First-principles data

trigonal Al5InN6 [#156], Si on the N site (site 6 of 6), 1 in every 24 substituted; PBEsol+D3 (remark: doubtful); net μ_spin per cell: 0.124 μB; highest spin magnetic moment among all atomic sites: 0.020 μB
tetragonal CoNbSn [#119], Ni on the Co site, 1-in-8 doping, with -1.5% equibiaxial strain parallel to (001); WC (remark: doubtful: it includes the strain energy of another functional's geometry); substitution energy E_sub: 0.58 eV
AlGa2B3N6 [Cm]; mBJ; calculated band gap: 4.25 eV
orthorhombic AlBr4Cs(001) slab [#62], 5.1-Å-thick slab; DFT (PBE); CBM depth below vacuum: 2.30 eV
3R-MoS2 [R3m], sheet, 1 layer; DFT-LDA; CBM effective mass: 0.47 m0
monoclinic GeN4Si2(010) slab [#11], 7.4-Å-thick slab; DFT (PBE); CBM depth below vacuum: 4.72 eV
Cd2MgZnS3Te [Pm], Tl substituting for Cd (next to 3 S and 1 Te), 1 in 8; HSE06+D3(BJ) (remark: doubtful); calculated widest band gap in the vicinity of the Fermi level: 0.644 eV
AsPI6 [R3]; DFT-LDA; bulk elastic modulus: 19 GPa
trigonal HgMgTe3Zn(11-20) slab [#156], 6.7-Å-thick slab; PBE+D3; CBM depth below vacuum: 3.65 eV
zinc-blende CTa; r2SCAN meta-GGA; electronic density of states near the Fermi level (within about 0.2 eV): 0.318 states/eV per atom; mean Fermi speed: 7.637 10⁵ m/s
rock-salt CsF [Fm-3m], neutral F interstitial, 32-atom cell; r2SCAN meta-GGA; maximum atomic displacement in the host lattice: 0.226 Å
orthorhombic HfN4Ti7 [#38], C on the N site (site 1 of 3), 1 in every 8 substituted; r2SCAN meta-GGA; electronic density of states near the Fermi level (within about 0.4 eV): 0.471 states/eV per atom
cubic HgIn4MgS8 [#216]; PET-MAD-S 1.6 (machine-learned potential); bulk elastic modulus: 71 GPa
trigonal Mg6SeTe5 [#157]; DFT (PBEsol); static dielectric constant ε_0: 7.9
rhombohedral Al3AsInSb3 [#160], Zn on the In site, 1 in every 4 substituted; r2SCAN meta-GGA; a-axis length: 4.308 Å; unit-cell edge length c: 42.75 Å; avg. dopant–NN distance (4 neighbors): 2.608 Å; change in average atomic volume: -1.785 %
trigonal Ge3SiSn2 [#156]; PET-OMAD-S (machine-learned potential); volume per atom: 26.0 Å³ per atom
tetragonal C3GeSi4 [#115], neutral Ge vacancy defect, 32-atom cell, chemical potentials of the pure elements; DFT (PBEsol) (remark: doubtful); formation enthalpy: -2.04 eV
rhombohedral Ca2ClN(11-20) slab [#166], 5.4-Å-thick slab; DFT (PBE); IP: 2.04 eV
CdZnO2 [P3m1], (11-20) surface, 6.9 Å film; DFT (PBEsol) (remark: doubtful: it includes the strain energy of another functional's geometry); γ_surf: 0.91 J/m2
trigonal HfN2Zr [#164]; SevenNet-0 (machine-learned potential); bulk elastic modulus: 270 GPa
trigonal GaIn2Te3 [#164], S on the Te site (next to 6 In), 1 in every 12 substituted; DFT (PBEsol); electronic density of states near the Fermi level (within about 0.4 eV): 0.410 states/eV per atom
Hf2ZrAl [Pmm2], Ta substituting for Hf (next to 4 Al, 6 Hf and 2 Zr), 1 in 16; PW91 (remark: doubtful: it includes the strain energy of another functional's geometry); substitution energy E_sub: 0.38 eV
wurtzite GaSb(11-20) slab, 6.5-Å-thick slab; DFT (PBEsol); CBM depth below vacuum: 4.50 eV [experimental value: GaSb (cubic, F-43m): electron affinity = 4.06 eV (300 K)]
trigonal Al3As2P3SbTl3 [#157]; PET-OMat-S+D3(BJ) (machine-learned potential); Voigt–Reuss–Hill shear modulus: 27.69 GPa; modulus of elasticity (Hill average): 71.73 GPa; Γ-point frequency of the computational cell's topmost phonon branch: 402.8 cm-1; excess enthalpy over a mechanical mixture of P3m1 TlAlPAs and P3m1 TlAlPSb: -3.672 meV per atom